Computed values

Within r2SCAN, Ta3VSe10 (Amm2, #38) (remark: doubtful) is found to have a hole mass (harmonic mean over directions) of 0.724 m_e.

ordered CoSi0.5Ge0.5 (P4/mmm, #123) (+2% strain applied along the [110] axis) was studied in LDA, where its density of states within about 0.2 eV of the Fermi level equals 0.861 states/eV per atom, its mean Fermi velocity equals 3.041 10⁵ m/s, its spin polarisation near the Fermi level equals -33.20 %, its largest spin moment on one atom equals 0.398 μB, its energy relative to the unstrained cell equals -1.605 meV/atom and its uniaxial stress, positive in tension equals -1.099 GPa.